{"compound": "Ba2PtZrO6", "space_group": "Fm-3m", "method": "r²SCAN", "remark": "without LO-TO splitting", "maximum zone-center phonon frequency (no LO-TO splitting) [cm^-1]": 778}